DFT results

With harmonic transition-state theory on rev-vdW-DF2, we obtain for adsorbed RuF$_2$ + adsorbed H → adsorbed RuF + adsorbed HF on Ru/Si-terminated CsCl-type RuSi(110) (remark: this method missed its lab check on barriers) a log10 of the forward rate constant in s⁻¹ (200 °C, per site at unit coverages) of 6.0, a log10 of the forward rate constant in s⁻¹ (300 °C, per site at unit coverages) of 7.3, a log10 of the forward rate constant in s⁻¹ (400 °C, per site at unit coverages) of 8.1 and a log10 of the backward rate constant in s⁻¹ (300 °C, per site at unit coverages) of 6.0. With transition-state theory on r2SCAN+rVV10, we obtain for the reaction O-Mo(NtBu)2(NMe2)* + H2S → O-Mo(NtBu)2(SH)* + HNMe2 (co-reactant's ligand exchange; following O-H* + Mo(NtBu)2(NMe2)2 → O-Mo(NtBu)2(NMe2)* + HNMe2; the grafted Mo is bonded to one O of the surface) on α-cristobalite SiO$_2$(101) with 4.9 single Si-OH groups per nm² (cell cross-section 1.63 nm² parallel to the surface) (remark: this method missed its lab check on barriers; the products lie above the transition state) a log10 of the rate constant of crossing the barrier in s⁻¹ (from an intermediate, 300 °C) of 6.8 and a log10 of the rate constant of crossing the barrier in s⁻¹ (from an intermediate, 400 °C) of 7.5. Calculations on F⁺ elimination from SiF$_3$Br⁺ in vacuum to yield SiF$_2$Br with ωB97M-V//ωB97X-D3(BJ) (remark: not checked against measurements) yield a dissociation energy at 0 K of 12.80 eV. With r2SCAN, we obtain for an O atom (bonded to 1 In, 1 Ga and 2 Zn; 2.64 Å from the defect) at an O vacancy (charge 0; the missing O was bonded to 1 In, 2 Ga and 1 Zn; nearest metals In at 1.4 Å, Ga at 1.8 Å, Zn at 2.5 Å, Ga at 2.5 Å and Ga at 3.5 Å) in amorphous indium gallium zinc oxide with an atomic ratio of In:Ga:Zn = 1:2:1 (remark: such values missed their lab check; a learned potential made the glass) a quadrupole coupling C_Q of ¹⁷O of -2.82 MHz and a field-gradient asymmetry η of 0.73. Calculations on the reaction Zr* + 4 F* + C2H6(g) → Zr vacancy + ZrF3(C2H5)(g) + HF(g) at a top Zr atom (originally bonded to 6 F) on β-phase ZrF$_4$(100) (simulation cell with a 1.54 nm² cross-section parallel to the surface) with RPBE//r2SCAN+rVV10 (remark: r2SCAN+rVV10 missed its lab check on which materials etch) yield an overall reaction energy per atom removed of 3.07 eV. With rev-vdW-DF2, we obtain for Cu(100) with one Cu atom 1.8 Å below the surface replaced by B a height of B above the clean surface's top atoms of -1.80 Å, a displacement of B from the lattice site of 0.71 Å, a distance from B to the nearest Cu of 2.12 Å, a Bader charge of B of -0.19 e and a largest displacement of a host atom of 0.58 Å. With harmonic transition-state theory on rev-vdW-DF2, we obtain for *Al(CH$_3$)$_3$I → *Al(CH$_3$)$_3$ + *I on the Al/Sc-terminated Al$_3$Sc(111) facet (remark: this method missed its lab check on barriers; an adsorbate has partly split) a log10 of the forward rate constant in s⁻¹ (200 °C) of 11.1, a log10 of the forward rate constant in s⁻¹ (300 °C) of 11.2 and a log10 of the forward rate constant in s⁻¹ (400 °C) of 11.4. Calculations on the reaction cyclo[C(C(C)(CH3))CCC(CH2)CHCH]* + O* → cyclo[C(C(C)(CH3))CCC(CH)CHCH]* + OH* on Ru(0001) with rev-vdW-DF2 yield a C-H distance in the transition state (breaking bond) of 1.44 Å, a H-O distance in the transition state (forming bond) of 1.19 Å, a magnitude of the transition state's imaginary frequency (rigid slab) of 1386 cm-1, a net Bader charge on the adsorbate in the transition state of -1.75 e and a zero-point correction to the forward barrier of -0.16 eV.